Simulation summary

Q: What does revPBE give for NaCl-type YbTe (remark: the same as without the splitting, since it is a metal in revPBE)?
A: The maximum Gamma-point phonon wavenumber with the LO-TO correction is 103 cm^-1.
In the lab, it shows a zone-centre LO phonon of 145 cm⁻¹ (IR).

Q: What does BLYP give for V2AlC MAX phase (remark: the same as without the splitting, since it is a metal in BLYP)?
A: The maximum Gamma-point phonon wavenumber with the LO-TO correction is 651 cm^-1.

Task: estimate the r²SCAN+D3 result for rock salt LiF.
Answer: maximum Gamma-point phonon wavenumber with the LO-TO correction 673 cm^-1 and LO phonon frequency at Γ 673 cm^-1
In the lab, LiF (Fm-3m) shows a zone-centre LO phonon of 662 cm⁻¹ (cubic).

Task: estimate the r²SCAN0 result for zinc-blende CuCl [F-43m].
Answer: maximum Gamma-point phonon wavenumber with the LO-TO correction 206 cm^-1 and LO phonon frequency at Γ 206 cm^-1
When it is measured, the zone-centre LO phonon is 210 cm⁻¹ (zincblende).